1. ordered K0.5Na0.5I (space group R-3m, no. 166): r2SCAN+rVV10 formation energy -1.6 eV per atom
2. BiInCa (space group Cmcm, no. 63): r2SCAN+rVV10 formation energy -0.7 eV per atom
3. ordered ZnGa1.5Al0.5 (space group Cmmm, no. 65): r²SCAN formation energy 0.1 eV per atom
4. Pd14RhNi (space group Amm2, no. 38): r²SCAN formation energy 0.0 eV per atom
5. Cs2NaCmAt6 (space group Fm-3m, no. 225): r2SCAN+rVV10 formation energy -1.4 eV per atom
6. MgBi2 (space group Cmcm): r2SCAN+rVV10 formation energy 0.0 eV per atom
7. ZnCuF4 (space group Cmmm, no. 65): r2SCAN+U formation energy -2.2 eV per atom
8. ordered Zr0.5Ti1.5CSe (space group P3m1, no. 156): r²SCAN formation energy -1.2 eV per atom
9. ordered CaAg2Ga1.5Al0.5 (space group P-4m2, no. 115): r²SCAN formation energy -0.3 eV per atom
10. Pd4MgY2Ge3 (space group P-4m2, no. 115): r²SCAN formation energy -0.8 eV per atom
11. NpFe2Li2O6 (space group C2/m, no. 12): r2SCAN+U formation energy -2.3 eV per atom
12. AlInPbCl6 (space group P312, no. 149): r2SCAN+rVV10 formation energy -1.5 eV per atom
13. FeTlLiCl5 (space group C2/c, no. 15): r2SCAN+U+rVV10 formation energy -1.3 eV per atom
14. C14H12ClNO3 (space group P-1, no. 2): r2SCAN+rVV10 formation energy -0.2 eV per atom
15. Sc2YB6 (space group P6/mmm, no. 191): r²SCAN formation energy -0.8 eV per atom
16. CoLiK2Cl6 (space group P-3m1, no. 164): r2SCAN+U+rVV10 formation energy -1.6 eV per atom
17. KCu6Cl12 (space group R-3): r2SCAN+rVV10 formation energy -0.9 eV per atom
18. Bi4Ir (space group R-3m, no. 166): r2SCAN+rVV10 formation energy 0.0 eV per atom
19. MnS2 (space group P21/m, no. 11): r2SCAN+rVV10 formation energy -0.8 eV per atom [experiment: MnS2 (Pa-3): formation enthalpy -53.5 kcal/mol (298 K)]
20. Ga3PtRh2 (space group P-3m1, no. 164): r²SCAN formation energy -0.6 eV per atom
21. Ga4Y5 (space group C2/m, no. 12): r²SCAN formation energy -0.7 eV per atom
22. C14H14CdN4O4 (space group Iba2): r2SCAN+rVV10 formation energy -0.2 eV per atom
23. TlNiMnSe3 (space group P21/m): r²SCAN formation energy -0.5 eV per atom
24. MnMgCaO4F (space group C2/c, no. 15): r2SCAN+U formation energy -2.6 eV per atom
25. YZr3Fe8 (space group R3m): r²SCAN formation energy -0.1 eV per atom
26. GaMgY (space group P-62m, no. 189): r²SCAN formation energy -0.6 eV per atom
27. TiPuBa2O6 (space group Fm-3m, no. 225): r²SCAN formation energy -3.4 eV per atom
28. Nb2CaTl2O7 (space group C2/m, no. 12): r2SCAN+rVV10 formation energy -2.5 eV per atom
29. C8H9I3O2Te (space group P-1, no. 2): r2SCAN+rVV10 formation energy -0.2 eV per atom
30. Rh5Nb4As5 (space group I-4, no. 82): r²SCAN formation energy -0.6 eV per atom
31. Ba10N5AtBr4 (space group R-3m): r2SCAN+rVV10 formation energy -1.4 eV per atom
32. RhTlRb2Cl6 (space group Fm-3m, no. 225): r2SCAN+rVV10 formation energy -1.5 eV per atom